[PBEsol] (110)-oriented SrTiO3/CaTiO3 perovskite superlattice, 3 and 1 cation planes in turn, stress-free, space group Pnc2, pseudocubic axes a ≤ b, single domain at 0 K and fixed strain (remark: the same calculation in r2SCAN+rVV10 missed its lab check; a very soft mode makes the permittivity uncertain normal to the layers; the cell is polar, so this may be a frozen ferroelectric's response; omits the quantum motion that keeps real SrTiO3 non-polar): directionally averaged static relative permittivity εr = 360, out-of-plane static relative permittivity = 580, static κ along the a axis = 500, static κ along the b axis = 500, c-axis static dielectric constant = 74.9
[HSE06] polar o-ZrO2 co-doped on the cation sublattice with Ba (3.12%) and W (3.12%), fully relaxed Zr30BaWO64 supercell, one special quasi-random structure: mean static dielectric constant at fixed strain = 28.7, εaa(0) at fixed strain, a being the long axis = 22.1, static dielectric tensor component ε22 at constant strain = 32.5, static dielectric tensor component ε33 at fixed strain, with 3 along the polar axis c = 31.5
[HSE06] HfO2:Sr,Mo (3.12 and 3.12 cat%, respectively) in the monoclinic P21/c phase, fully relaxed Hf30SrMoO64 supercell, one special quasi-random structure: mean static dielectric constant at fixed strain = 18.2, smallest principal static relative permittivity, strain-clamped = 14.9, intermediate principal low-frequency dielectric constant at constant strain, ionic plus electronic = 18.9, largest principal low-frequency dielectric constant, clamped (fixed strain) = 20.8
[LDA] monoclinic (P21/c) HfO2 with Eu on 18.8% of the cation sites and compensating vacancies on 4.69% of the O sites, stress-free, one quasi-random Hf26Eu6O61 cell: mean static dielectric constant at fixed strain = 17.1, smallest principal static relative permittivity, strain-clamped = 15.2, intermediate principal low-frequency dielectric constant at constant strain, ionic plus electronic = 17.7, largest principal low-frequency dielectric constant, clamped (fixed strain) = 18.6
[r2SCAN+rVV10] polar orthorhombic (Pca21) Hf0.5Zr0.5O2 with Ba on 3.12% of the cation sites and Ta on 6.25% of the cation sites, stress-free, one quasi-random Zr15Hf14Ta2BaO64 cell: mean static dielectric constant at fixed strain = 24.5, εaa(0) at fixed strain, a being the long axis = 21.5, static dielectric tensor component ε22 at constant strain = 27.0, static dielectric tensor component ε33 at fixed strain, with 3 along the polar axis c = 25.0
[r2SCAN] polar orthorhombic (Pca21) HfO2 with Ba on 6.25% of the cation sites and Nb on 12.5% of the cation sites, stress-free, one quasi-random Hf26Nb4Ba2O64 cell: mean static dielectric constant at fixed strain = 26.5, εaa(0) at fixed strain, a being the long axis = 23.2, static dielectric tensor component ε22 at constant strain = 29.5, static dielectric tensor component ε33 at fixed strain, with 3 along the polar axis c = 26.8
[LDA] SrZrO3 perovskite (1 Ga replacing Zr, 1 H interstitial, 8-f.u. cell), most stable configuration found, fully relaxed, P1 symmetry, pseudocubic a ≤ b ≤ c, clamped single-domain values at 0 K (remark: the same calculation in r2SCAN+rVV10 missed its lab check; the cell is polar, so this may be a frozen ferroelectric's response): directionally averaged static relative permittivity εr = 31.1, static κ along the a axis = 28.7, static κ along the b axis = 29.7, c-axis static dielectric constant = 34.9
[PBEsol] perovskite CaTiO3 with 6 Pb for Ca in 8 formula units, one quasi-random cell, stress-free, space group Pmm2, pseudocubic axes a ≤ b ≤ c, single domain at 0 K and fixed strain (remark: the same calculation in r2SCAN+rVV10 missed its lab check; functionals give different forms of the perovskite cell; the cell is polar, so this may be a frozen ferroelectric's response; r2SCAN+rVV10 overestimates undoped CaTiO3's permittivity): directionally averaged static relative permittivity εr = 39.3, static κ along the a axis = 49.1, static κ along the b axis = 50.1, c-axis static dielectric constant = 18.7
[r2SCAN] Ho-doped m-ZrO2 (P21/c), 18.8 cat% Ho, with 4.69% compensating O vacancies, fully relaxed Zr26Ho6O61 supercell, one special quasi-random structure: mean static dielectric constant at fixed strain = 19.1, smallest principal static relative permittivity, strain-clamped = 16.9, intermediate principal low-frequency dielectric constant at constant strain, ionic plus electronic = 19.7, largest principal low-frequency dielectric constant, clamped (fixed strain) = 20.8
[r2SCAN+rVV10] Hf0.5Zr0.5O2 in the monoclinic P21/c phase, Al substituting on 6.25% of cation sites and Cl on 3.12% of anion sites, fully relaxed Hf15Zr15Al2O62Cl2 supercell, one special quasi-random structure: mean static dielectric constant at fixed strain = 18.6, smallest principal static relative permittivity, strain-clamped = 15.9, intermediate principal low-frequency dielectric constant at constant strain, ionic plus electronic = 19.1, largest principal low-frequency dielectric constant, clamped (fixed strain) = 20.8
[PBEsol] Pr-doped m-ZrO2 (P21/c), 12.5 cat% Pr, with 3.12% compensating O vacancies, fully relaxed Zr28Pr4O62 supercell, one special quasi-random structure: mean static dielectric constant at fixed strain = 21.2, smallest principal static relative permittivity, strain-clamped = 18.1, intermediate principal low-frequency dielectric constant at constant strain, ionic plus electronic = 21.8, largest principal low-frequency dielectric constant, clamped (fixed strain) = 23.6
[HSE06] O-deficient Ca-doped monoclinic Hf0.5Zr0.5O2 (P21/c), 3.12% of cations replaced by Ca, 1.56% of O sites vacant to balance the dopant and 1.56% more vacant and uncompensated, fully relaxed Zr16Hf15CaO62 supercell, one special quasi-random structure (remark: not checked against measurements): mean static dielectric constant at fixed strain = 18.1, ε∞ (mean) = 4.49, smallest principal static relative permittivity, strain-clamped = 15.4, intermediate principal low-frequency dielectric constant at constant strain, ionic plus electronic = 18.7, largest principal low-frequency dielectric constant, clamped (fixed strain) = 20.0
[r2SCAN+rVV10 with PBEsol's Born charges and ε∞] 8-formula-unit PbTiO3 perovskite supercell with 1 Zr substituted for Ti, SG P4mm, relaxed to stress = 0, apc ≤ bpc ≤ cpc, 1 domain, 0 K, const. strain (remark: this method missed its lab check; functionals give different forms of the perovskite cell; the cell is polar, so this may be a frozen ferroelectric's response): directionally averaged static relative permittivity εr = 89.3, static κ along the a axis = 122, static κ along the b axis = 122, c-axis static dielectric constant = 24.1
[PBEsol] CaTiO3 perovskite (1 In replacing Ti, 1 H interstitial, 8-f.u. cell), most stable configuration found, fully relaxed, P1 symmetry, pseudocubic a ≤ b ≤ c, clamped single-domain values at 0 K (remark: the same calculation in r2SCAN+rVV10 missed its lab check; the cell is polar, so this may be a frozen ferroelectric's response; r2SCAN+rVV10 overestimates undoped CaTiO3's permittivity): directionally averaged static relative permittivity εr = 96.9, static κ along the a axis = 70.8, static κ along the b axis = 175, c-axis static dielectric constant = 45.2
[r2SCAN] t-phase Hf0.5Zr0.5O2 (P42/nmc) doped with 6.25% Al (cation-site basis) and 3.12% F (anion-site basis), fully relaxed Hf15Zr15Al2O62F2 supercell, one special quasi-random structure (remark: the same calculation in r2SCAN+rVV10 missed its lab check; the tetragonal cell is distorted, and is tetragonal only on average): mean static dielectric constant at fixed strain = 30.3, smallest principal static relative permittivity, strain-clamped = 18.7, intermediate principal low-frequency dielectric constant at constant strain, ionic plus electronic = 34.7, largest principal low-frequency dielectric constant, clamped (fixed strain) = 37.5
[PBEsol] Sc/Cl co-substituted rutile TiO2 (1 Ti-site Sc and 1 O-site Cl per 16 f.u.), clamped single-domain crystal at 0 K, lowest-energy atomic arrangement found, optimized at zero stress, space group Cm, referred to ideal rutile axes a ≤ b (remark: the same calculation in r2SCAN+rVV10 missed its lab check; the rutile cell can't hold a distortion that may lower it; the cell is polar, so this may be a frozen ferroelectric's response; undoped rutile TiO2 comes out much too soft): directionally averaged static relative permittivity εr = 150, static κ along the a axis = 143, static κ along the b axis = 143, c-axis static dielectric constant = 165